Simulation summary

RePd5 (space group Cmmm, No. 65) was studied in PBEsol, where its volume equals 14 Å³/atom.
Co4Ga3Al (space group R-3m) (at 6 GPa) was studied in PBEsol, where its density of states within about 0.2 eV of the Fermi level equals 0.615 states/eV per atom.
Within PBEsol, Ca4Zr3O10 (space group I4/mmm) is found to have a mean electron effective mass of 0.52 m_e.
RbK2Tl3I6 (space group C2/m, No. 12) was studied in MS2 (remark: doubtful: it includes the strain energy of another functional's geometry), where its formation energy equals -1.2 eV/atom.
BeSiN2 (space group Pmn2_1, No. 31) was studied in HSE06@PBE, where its calculated band gap equals 5.4 eV.
Zr2Nb4FeAs2 (space group Amm2, No. 38) was studied in PBEsol, where its formation energy equals -0.5 eV/atom.
Sr3Al3Ge2TaO14 (space group P321, No. 150) (lattice fixed to that of Sr3Ga3Ge2TaO14) was studied in HSE06, where its mean distance to the nearest neighbour equals 1.875 Å and its mean distance from the Al site to its 4 nearest neighbours equals 1.784 Å.
IrAgPtNiAl4 (space group Pmmm, No. 47) was studied in r2SCAN (remark: doubtful: it includes the strain energy of another functional's geometry), where its formation energy equals -0.6 eV/atom.
Within LDA, WSeBr2I2 (space group P1, No. 1) (remark: doubtful: it includes the strain energy of another functional's geometry) is found to have a formation energy of -0.5 eV/atom.
Au6Si (space group P4/mmm) was studied in PBEsol, where its bulk modulus equals 159 GPa.
Within LDA, ordered ZrPtSe2.5Te1.5 (space group Pm, No. 6) is found to have a calculated band gap of 0.0 eV.
CuAuNiSn2 (space group P3m1, No. 156) (lattice fixed to that of CuAuAgSn2) was studied in HISS, where its density of states within about 0.2 eV of the Fermi level equals 0.290 states/eV per atom.
Within r2SCAN, Ir3Co4Rh (space group P4mm) (at 1.5 GPa) is found to have a lattice constant a of 2.707 Å, a lattice constant c of 13.73 Å, a density of 15.11 g/cm³, a mean distance to the nearest neighbour of 2.534 Å, a shortest distance from Ir to its first shell of neighbours of 2.589 Å and a longest distance from Ir to its first shell of neighbours of 2.707 Å.
B2 TiAu (space group Pm-3m, No. 221) (pressurized to 7.5 GPa) was studied in LDA (remark: doubtful), where its net magnetic moment equals 0.0 μB/atom.
Lu2AlNbO7 (space group Cm) (+1.6% biaxial strain in the (001) plane, other dimensions held) was studied in PBEsol (remark: doubtful), where its hole mass (harmonic mean over directions) equals 3.286 m_e.
PdAu2 (space group C2/m, No. 12) was studied in PBEsol, where its volume equals 16 Å³/atom.